Computed values

Q: What does DFT-r2SCAN give for Mo at the fcc Cu Σ5 (210)[001] symmetric tilt GB (substituting on the most open Cu site, one solute atom per 0.86 nm²) (remark: this method missed its lab check)?
A: The segregation energy from a substitutional site in bulk Cu (negative if bound) is -0.39 eV.